DFT results

formula, symmetry, functional, remark, effective mass of electrons [mₑ]
ordered Mg0.5Zn0.5GeAs2, No. 82, r2SCAN, -, 0.07
Mg3ZnSi2O8, Cm, r2SCAN+D4, -, 0.41
Cu2CdSiSe2Te2, No. 5, HSE06, -, 0.13
cadmium magnesium zinc telluride Cd2MgZn3Te6, No. 1, r2SCAN, -, 0.12
SrYScTe4, P2/m, GAM, -, 0.47
ordered Ca0.8Sr0.2O, No. 87, TPSS, doubtful, 0.55
ordered Rb0.5K0.5O, No. 15, SCAN, -, 0.97
barium thallium indium phosphide Ba4Tl3InP4, No. 8, PBEsol, doubtful, 1.07